AM05 gives monoclinic Ba2Y2LiCuSe6 (Pm) (remark: doubtful: it includes the strain energy of another functional's geometry) an excess enthalpy over a mechanical mixture of P21/m BaYCuSe3 and P21/m BaYLiSe3 of -3.514 meV per atom.